First-principles data

Crystal & Space group & Functional & Result \\
\hline
Ti3MoAl2 & I4/mmm & r2SCAN & K$_{0}$ 144 GPa \\
Pb2ScSbO6 & Fm-3m & r2SCAN & volume 13.3 Å^3/atom \\